Computed values

Formula; Symmetry; Theory; Color coordinate L*; CIELAB a*; b* value; CIELAB chroma C*
barium monofluoride; R-3m, rhombohedral; DFT (r2SCAN); 82; -12; 16; 20
ordered Zr0.5Ti0.5Fe2; F-43m, cubic; DFT (r2SCAN); 82; -3; 8; 8
Sc6RhZn2; Immm, orthorhombic; DFT (r2SCAN); 80; -3; 11; 11
Hg3Tl; Pm-3m; DFT (r2SCAN); 73; -2; -17; 17
YHf2B6; P6/mmm, hexagonal; DFT (r2SCAN); 72; -1; -3; 3
Ga2Al; C2/m; DFT (r2SCAN); 94; 0.00; -3; 3
Nb2V3Ni; P63/mmc, hexagonal; DFT (r2SCAN); 82; -2; 3; 4
ScCu5Al7; Imm2, orthorhombic; DFT (r2SCAN); 83; 1; 0.00; 1
Cu5Au2Zn4; C2/m, monoclinic; DFT (r2SCAN); 87; 9; 17; 19
Zr5Ru; P4/mmm, tetragonal; DFT (r2SCAN); 78; 0.00; -1; 1
Ag3Sn; P-6m2, hexagonal; DFT (r2SCAN); 92; 2; 3; 3
PtIn4; P4/mmm, tetragonal; DFT (r2SCAN); 84; 1; -4; 5